| crystal | symmetry | system | observed | method | remark | result |
|---|---|---|---|---|---|---|
| monoclinic Nb1 O5 Ta1 | P2₁/m | (010) facet, 5.8 Å thick film | - | HSE06@PBE | - | electron affinity 3.14 eV |
| Sr2PdO3 | Immm | - | - | LDA | doubtful: the gap is so narrow that the bands may be crossed or inverted | calculated band gap 0.11 eV |
| wurtzite GaP | P6₃mc | (101̄0) facet, 13.3 Å thick film | GaP (F-43m): surface energy = 2 J/m² (single crystal, (111) face, indentation bend fracture) | r²SCAN | - | surface energy 0.79 J/m2 |
| Zn3CdTe4 | Pm-3m | - | - | PBE+D3(BJ) | doubtful: it includes the strain energy of another functional's geometry | formation energy -0.17 eV/atom |
| 4H-SiC | P6₃mc | (101̄0) facet, hydrogen-terminated film, 10.7 Å thick | - | LDA | - | electron affinity 2.60 eV |
| Cl1 O1 V1 | - | Se dopant on a Cl site in a sheet, 25% Se substitution | - | GGA-PBEsol | doubtful | work function 5.28 eV |
| BaZnOS | Cmcm | (100) surface, 5.9 Å film | - | HSEsol | - | calculated smallest direct gap 3.223 eV |
| Pt2 Rh1 | - | (0001) thin film, approximately 14 Å thick, {111} in cubic notation, with gold replacing the outermost platinum | - | LDA | - | density of states within about 0.2 eV of the Fermi level 1.598 states/eV per atom |